Computed values

Within r²SCAN, a neutral La-on-Ca antisite in BaCa2LaAg4 [R-3m] (32-atom cell) is found to have an average displacement of first-nearest-neighbor atoms away from the defect site of -0.005 Å and a largest displacement magnitude among host-lattice atoms of 0.072 Å. Within HSE06, an ordered CdSn0.5Ge0.5P2(100) slab [I-4] (5.8 Å film) is found to have a calculated bandgap energy of 1.45 eV.